Simulation summary

We ran r2SCAN molecular dynamics on the recoil ejection of SiHBr from the surface of initially clean Si(100)-p(2×2) (asymmetric dimers) with 5.1 HBr/nm² added (10.37 eV center-of-mass recoil of SiHBr along the outward normal, with its Si atom 2.12 Å below the highest atom and 2 Si-Si bonds to the substrate, cell area 1.18 nm², T = 0 K, one trajectory) and found that its out-of-plane translational kinetic energy of the SiHBr group at time 121.1 fs is 2.27 eV and its out-of-plane translational kinetic energy of the SiHBr group at time 147.5 fs is 2.08 eV.